Simulation summary

optB88-vdW gives γ-InSe (+3% uniaxial strain along [0001]) an elastic strain energy of 2.177 meV/atom and a uniaxial stress (tension positive) of 0.711 GPa.
PBE+D3(BJ) gives magnesium zinc tin oxide (MgZnSn$_{2}$O$_{6}$) [R3] (+2.4% biaxial strain in the (0001) plane, other dimensions held) (remark: doubtful: the cell isn't fully relaxed) an elastic strain energy of 15.43 meV/atom and an average in-plane stress (σ$_{xx}$ + σ$_{yy}$)/2 (tensile > 0) of 8.407 GPa.